tetragonal perovskite barium metatitanate, iridium on the titanium site (Ir_Ti) by r²SCAN (remark: the perfect host is probably unstable at 0 K) => distance from the Ir atom to its nearest neighbour, O (charge 0) 2.00 Å, displacement of the Ir atom from the lattice site (charge 0) 0.12 Å, distance from the Ir atom to its nearest neighbour, O (charge -1) 2.06 Å, displacement of the Ir atom from the lattice site (charge -1) 0.13 Å
tetragonal PbTiO3 (space group P4mm), Ir on Pb's site by DD-RSH-CAM => distance from the Ir atom to its nearest neighbour, O (charge -1) 2.03 Å, displacement of the Ir atom from the lattice site (charge -1) 1.54 Å
MgZnO2 (space group Pmc21), Ir on Zn's site, an ordered alloy by r²SCAN => distance from the Ir atom to its nearest neighbour, O (charge +3) 1.86 Å, displacement of the Ir atom from the lattice site (charge +3) 0.32 Å, distance from the Ir atom to its nearest neighbour, O (charge +2) 1.96 Å, displacement of the Ir atom from the lattice site (charge +2) 0.34 Å, distance from the Ir atom to its nearest neighbour, O (charge +1) 2.06 Å, displacement of the Ir atom from the lattice site (charge +1) 0.28 Å
rhombohedral YOF (space group R-3m), Ir on Y's site by HSE => distance from the Ir atom to its nearest neighbour, O (charge -1) 1.96 Å, displacement of the Ir atom from the lattice site (charge -1) 1.11 Å, distance from the Ir atom to its nearest neighbour, O (charge -2) 2.02 Å, displacement of the Ir atom from the lattice site (charge -2) 1.26 Å
tungstia (space group P21/c, No. 14), iridium on the tungsten site (Ir_W) by r²SCAN => distance from the Ir atom to its nearest neighbour, O (charge 0) 1.82 Å, displacement of the Ir atom from the lattice site (charge 0) 0.17 Å, distance from the Ir atom to its nearest neighbour, O (charge -1) 1.81 Å, displacement of the Ir atom from the lattice site (charge -1) 0.18 Å, distance from the Ir atom to its nearest neighbour, O (charge -3) 1.93 Å, displacement of the Ir atom from the lattice site (charge -3) 0.20 Å
wurtzite beryllium monoxide, iridium on the beryllium site (Ir_Be) by DD-RSH-CAM => distance from the Ir atom to its nearest neighbour, O (charge 0) 2.03 Å, displacement of the Ir atom from the lattice site (charge 0) 0.01 Å, distance from the Ir atom to its nearest neighbour, O (charge -1) 1.99 Å, displacement of the Ir atom from the lattice site (charge -1) 0.29 Å, distance from the Ir atom to its nearest neighbour, O (charge -2) 1.96 Å, displacement of the Ir atom from the lattice site (charge -2) 0.65 Å